According to r2SCAN, a W-on-Mg substitution in magnesium aluminum oxide spinel (space group Fd3̄m) (remark: the spin is unsure) has an unpaired electron number in the q = +4 state of 0.0, an unpaired electron number in the q = +3 state of 1, an unpaired electron number in the q = +2 state of 2, an unpaired electron number in the q = +1 state of 3, an unpaired electron number in the q = 0 state of 4 and an unpaired electron number in the q = -2 state of 4.
According to r2SCAN+rVV10, a Cu-on-Mg substitution in magnesium cadmium telluride (Mg₃CdTe₄) (space group P4̄3m) (atomically ordered alloy) (remark: the spin is unsure) has an unpaired electron number in the q = +1 state of 2, an unpaired electron number in the q = 0 state of 1, an unpaired electron number in the q = -1 state of 0.0, an on-site magnetic moment of Cu in the +1 charge state, integrated over the PAW sphere of 0.36 μB and an on-site magnetic moment of Cu in the 0 charge state, integrated over the PAW sphere of 0.29 μB.
At the r2SCAN level, a Ba-on-Al substitution in gallium aluminum phosphide (GaAl₃P₄) (space group P4̄3m) (atomically ordered alloy) shows an unpaired electron number in the q = 0 state of 1 and an unpaired electron number in the q = -1 state of 0.0.